Computed values

| Compound | Symmetry | System | Method | Remark | Formation enthalpy [eV] |
|---|---|---|---|---|---|
| Sr2Rh4PdSb3 | P-4m2 | neutral Sb vacancy (4-fold site), 30-atom cell, from the pure elements | HSE06 | doubtful: it includes the strain energy of another functional's geometry | 2.92 |
| ordered Hf0.5Ti1.5C | P63/mmc | neutral N interstitial defect (N(i)), 48-atom supercell, referenced to the pure elements | r2SCAN+SOC | doubtful: it includes the strain energy of another functional's geometry | -3.97 |
| Ga6TeSe5 | P3m1 | neutral Se vacancy (site 3 of 5), 36-atom cell, from the pure elements | MACE-MPA-0+D3(BJ) (machine-learned potential) | - | 2.87 |
| MnRa2F6 | P-3m1 | neutral Ra monovacancy (VRa), 27-atom supercell, referenced to the pure elements | GGA-PBEsol | doubtful: the cell's symmetry or starting geometry may have kept it from a lower structure | 5.35 |
| Zr2FeNi9 | P4/mmm | neutral Fe vacancy, 48-atom cell, from the pure elements | PET-OMat-S (machine-learned potential) | - | 1.49 |
| In3Mg2 | R-3m | neutral In on the Mg site (InMg), 35-site supercell, μ_In at the In-rich limit | r²SCAN | - | 0.07 |
| ZrSnO3 | R-3 | neutral Zr interstitial (Zr(i)), 40-atom supercell, referenced to the pure elements | r2SCAN+rVV10 | - | -1.53 |
| Ni3La4Sb8 | Fmm2 | neutral Sb monovacancy (VSb) (site 2 of 3), 30-atom supercell, referenced to the pure elements | HSE06 | doubtful: it includes the strain energy of another functional's geometry | 1.27 |
| Al4GaBa2Si3 | P-4m2 | neutral Al monovacancy (VAl) (site 3 of 3), 40-atom supercell, referenced to the pure elements | MACE-MPA-0 (machine-learned potential) | - | 0.60 |
| Sr2RuPt3Ge4 | P-4m2 | neutral Pt interstitial, 30-atom cell, from the pure elements | MACE-MPA-0 (machine-learned potential) | doubtful | 1.32 |
| Mg3Y3IrPt2 | P31m | neutral Pt vacancy, 27-atom cell, from the pure elements | optB88-vdW | doubtful: it includes the strain energy of another functional's geometry | 3.34 |
| NiMg11Sr | C2/m | neutral Mg monovacancy (VMg) (next to 12 Mg, 1 Ni and 1 Sr), 52-atom supercell, referenced to the pure elements | HSE06 | doubtful: it includes the strain energy of another functional's geometry | 0.86 |